AlS, Cd substituting for Al in a sheet, 1 in 18 by DFT (r2SCAN) => maximum spin magnetic moment on a single atom 0.106 μ_B
MnOTeZn [P3m1], (11-20)-oriented surface, film thickness 5.9 Å by DFT-PBE => maximum spin magnetic moment on a single atom 4.397 μ_B
Ba2NaOsO6 (barium sodium osmium oxide) [Fm-3m] by WC => maximum spin magnetic moment on a single atom 0.004 μ_B
Co3Cu3S4Se2 [P3m1], point defect Cl_Se (3-fold site), 16.7% Cl doping by hybrid DFT (HSE06) => maximum spin magnetic moment on a single atom 2.340 μ_B
ordered Mg0.5Hg0.5S [R3m], point defect N_S (next to 1 Hg and 3 Mg), +1.5% biaxial strain in the (0001) plane (cubic {111}), 25% N substitution by DFT (LDA) (remark: doubtful: differences from other cells or methods may come from unequal k-meshes, smearings or other settings) => maximum spin magnetic moment on a single atom 0.293 μ_B
Ta3VO10 [Amm2], Mo substituting for Ta (site 3 of 3), 1 in 9 by DFT (r2SCAN) (remark: doubtful) => maximum spin magnetic moment on a single atom 0.660 μ_B
CaMnO3 [Pnma] by PBEsol+U (remark: not the ground state) => maximum spin magnetic moment on a single atom 2.782 μ_B [measured: ordered moment = 2.6 μB (perovskite, for Mn, neutron diffraction)]
VTaO4 (vanadium tantalum oxide) [I41md] by LAK => maximum spin magnetic moment on a single atom 1.806 μ_B
K5Cl4I [C2/m], neutral Cl vacancy (site 1 of 2), 30-atom cell by DFT-PBEsol => maximum spin magnetic moment on a single atom 0.010 μ_B
Li2CdMn3O8 (lithium cadmium manganese oxide) [R-3m] by DFT-PBE => maximum spin magnetic moment on a single atom 2.473 μ_B
Zr6MnTe2 (zirconium manganese telluride) [P-62m] by hybrid DFT (HSE06) => maximum spin magnetic moment on a single atom 3.215 μ_B
ramsdellite MnO2 [Pnma], (100)-oriented surface, film thickness 18.1 Å by DFT (r2SCAN) (remark: not the ground state) => maximum spin magnetic moment on a single atom 2.480 μ_B